Simulation summary

compound; symmetry; system; functional; computed band-gap energy [eV]
strontium molybdate (SrMoO₄); C2/c, monoclinic; cell parameters taken from HgMoO₄; r²SCAN; 3.35